* Ti atom inserted into amorphous Ru50Ti50, initial guess: largest voids, structure relaxed, mean across sites: r2SCAN (remark: not checked against measurements; a learned potential made the glass) formation energy in the Ti-rich limit (bulk Ti reference) -0.47 eV, solution energy at the transition state of the lowest-barrier hop (bulk Ti reference) 0.99 eV
* an extra Sb atom in amorphous SiBCN with 8% H, charge 0, mean over cells' lowest sites: HSE06 on r²SCAN geometries (remark: not checked against measurements; the glass is a bond-switching model; the guest binds to a flaw of the glass in some cells; the glass settled further in some cells; an electronic state is unsure) solution energy relative to a free Sb atom -1.25 eV
* Nb (Im-3m), Mn on a lattice site: PBEsol on r²SCAN geometries (remark: not checked against measurements) Mn defect formation energy (reference: elemental bulk Mn) 0.34 eV
* ZrB2 (P6/mmm), Li interstitial: optB86b-vdW on r²SCAN geometries (remark: not checked against measurements; may not be converged with the cell's size) Li defect formation energy (reference: elemental bulk Li) 5.74 eV
* NiSi2 (Fm-3m), Y dopant on a Si site: optB86b-vdW on r²SCAN geometries (remark: not checked against measurements) solution energy of Y relative to bulk Y and bulk Si 0.64 eV
* TiB2 (P6/mmm), Pt dopant on a B site, chemical potentials bounded by the elemental phases or spontaneous vacancy formation, competing compounds not considered: PBEsol on r²SCAN geometries (remark: not checked against measurements; may not be converged with the cell's size) heat of solution of bulk platinum at the Ti-rich limit 4.01 eV, heat of solution of bulk platinum at the B-rich limit 5.71 eV
* NbB2 (P6/mmm), Zn dopant on a Nb site: optB86b-vdW on r²SCAN geometries (remark: not checked against measurements) solution energy of Zn relative to bulk Zn and bulk Nb 3.10 eV
* AlIr (Pm-3m), Nb dopant on an Al site: PBEsol on r²SCAN geometries (remark: not checked against measurements; may not be converged with the cell's size) solution energy of Nb relative to bulk Nb and bulk Al 2.19 eV